Cu₃SnO₄ (Pc, monoclinic) by DFT-r2SCAN (remark: doubtful: it includes the strain energy of another functional's geometry) -> energy relative to the I4̄2m ordering 1.474 meV atom⁻¹
Cu₂MgGeTe₄ (Amm2, orthorhombic) by TM (remark: doubtful: it includes the strain energy of another functional's geometry) -> energy relative to the I4̄2m ordering 56.66 meV atom⁻¹
SnAg₂BeTe₄ (C2, monoclinic) by r2SCAN-L (remark: doubtful: it includes the strain energy of another functional's geometry) -> energy relative to the I4̄2m ordering -36.38 meV atom⁻¹
Cu₃SbTe₄ (Pmm2, orthorhombic), ordered variant in Aem2 by DFT-HSE06 (remark: doubtful: it includes the strain energy of another functional's geometry) -> energy relative to the I4̄2m ordering 76.86 meV atom⁻¹
TiCu₂MgTe₄ (Amm2, orthorhombic) by PBE0 (remark: doubtful: it includes the strain energy of another functional's geometry) -> energy relative to the I4̄2m ordering 62.51 meV atom⁻¹
Li₂MgSiS₄ (Aem2, orthorhombic) by PBEsol+D3 -> energy relative to the I4̄2m ordering 155.5 meV atom⁻¹
Sn₃PdP₄ (Pc, monoclinic) by BEEF-vdW (remark: doubtful: it includes the strain energy of another functional's geometry) -> energy relative to the I4̄2m ordering 36.02 meV atom⁻¹
K2HgSiTe4 (P4/nbm), P-42m order with 100% unlike pairs by DFT-HSE06 -> energy relative to the I4̄2m ordering 16.94 meV atom⁻¹
HgBeGe₂As₄ (Aem2, orthorhombic) by SOGGA11 (remark: doubtful: it includes the strain energy of another functional's geometry) -> energy relative to the I4̄2m ordering 8.582 meV atom⁻¹
MgTl2HfTe4 (P4/nbm) by DFT-PBEsol -> energy relative to the I4̄2m ordering 2.497 meV atom⁻¹
ZrCu₂BeS₄ (Ama2, orthorhombic) by DFT-HSE06 -> energy relative to the I4̄2m ordering -35.08 meV atom⁻¹
TiLi₂Ag₂S₄ (Cm, monoclinic) by DFT (LDA) (remark: doubtful: it includes the strain energy of another functional's geometry) -> energy relative to the I4̄2m ordering -23.79 meV atom⁻¹
Li₂BaGeS₄ (P4̄2c, tetragonal) by DFT-PBEsol -> energy relative to the I4̄2m ordering 211.6 meV atom⁻¹, m_h* (harmonic average over directions) 1.034 mₑ
Ca2CdZnSe4 (Amm2) by DFT (LDA) (remark: doubtful: it includes the strain energy of another functional's geometry) -> energy relative to the I4̄2m ordering 9.174 meV atom⁻¹
Al4AsSb3 (Amm2) by DFT-HSE06 -> energy relative to the I4̄2m ordering 13.39 meV atom⁻¹
In3AlSb4 (Pc) by DFT-r2SCAN -> energy relative to the I4̄2m ordering 3.409 meV atom⁻¹